{"formula": "SrCo2", "sg": "Fd-3m, No. 227", "case": "on the lattice of SrRh2", "xc": "DFT (LDA)", "electronic density of states near the Fermi level (within about 0.2 eV) [states/eV per atom]": 1.668, "DOS spin polarization near EF [%]": -75.06, "largest local magnetic moment (spin contribution) [Bohr magnetons]": 1.447}
{"formula": "CSi3", "sg": "Pmma, No. 51", "xc": "SCAN", "electronic density of states near the Fermi level (within about 0.2 eV) [states/eV per atom]": 0.138}
{"formula": "AlB3P4", "sg": "Imm2, No. 44", "xc": "PBE+D3(BJ)", "cell volume per atom [Å³ per atom]": 16.8}
{"formula": "AgNO3 (silver(I) nitrate)", "sg": "R-3c, No. 167", "xc": "DFT-PBEsol", "c33 [GPa]": 41.36, "c44 [GPa]": 11.13}